Calculated properties

formula; case; functional; remark; result
parallel bilayer of CdI2-type ZnCl2 on H-MoTe2 with its upper layer shifted 7/12 of the cell's long diagonal from AbA AbC stacking; sites lettered from the bottom, anions in capitals, strained to a common lattice, AbA BcA is at 1/3; r2SCAN+rVV10; not checked against measurements; "energy with respect to AbA BcA stacking 13.10 meV per unit cell; perpendicular distance between facing atomic planes of neighbouring layers 3.520 angstrom; potential step (top vacuum minus bottom vacuum) 134.5 mV"
parallel bilayer of PtS2 on H-MoTe2 with its upper layer shifted 5/12 of the cell's long diagonal from AbA AbC stacking; sites lettered from the bottom, anions in capitals, strained to a common lattice, AbA BcA is at 1/3; r2SCAN+rVV10; not checked against measurements; "energy with respect to AbA BcA stacking 15.83 meV per unit cell; perpendicular distance between facing atomic planes of neighbouring layers 3.249 angstrom; potential step (top vacuum minus bottom vacuum) -331.6 mV"
parallel bilayer of SnS2 on H-MoTe2 in AbA CaB stacking; stacking order: bottom → top, anions: uppercase, in-plane lattices: strained to match; DFT (LDA); "not checked against measurements; rough, as the gap is nearly or fully closed"; "energy with respect to AbA BcA stacking 46.03 meV per unit cell; perpendicular distance between facing atomic planes of neighbouring layers 3.152 angstrom; potential step (top vacuum minus bottom vacuum) -135.2 mV; frequency of the shearing vibration between rigid layers 13.5 cm-1; LB mode frequency (rigid-layer approximation) 26.6 cm-1"
parallel bilayer of MgCl2 on H-MoTe2 midway between AbA BcA and AbA CaB stacking; stacking order: bottom → top, anions: uppercase, in-plane lattices: strained to match; HSE06-D3(BJ) on r2SCAN+rVV10 geometries; "not checked against measurements; sensitive to the layer spacing, which this method didn't relax"; energy with respect to AbA BcA stacking 20.28 meV per unit cell
a bilayer of PtSSe (S-Pt-Se from the bottom) on H-MoTe2 with its upper layer shifted 5/12 of the cell's long diagonal from AbA AbC stacking; sites lettered from the bottom, anions in capitals, strained to a common lattice, AbA BcA is at 1/3; r2SCAN+rVV10; not checked against measurements; "energy with respect to AbA BcA stacking 17.21 meV per unit cell; perpendicular distance between facing atomic planes of neighbouring layers 3.203 angstrom; potential step (top vacuum minus bottom vacuum) 336.0 mV"
parallel bilayer of HfS2 on H-MoTe2 with its upper layer shifted 5/12 of the cell's long diagonal from AbA AbC stacking; sites lettered from the bottom, anions in capitals, strained to a common lattice, AbA BcA is at 1/3; r2SCAN+rVV10; "not checked against measurements; rough, as the gap is nearly or fully closed"; "energy with respect to AbA BcA stacking 11.50 meV per unit cell; perpendicular distance between facing atomic planes of neighbouring layers 3.340 angstrom; potential step (top vacuum minus bottom vacuum) -119.8 mV"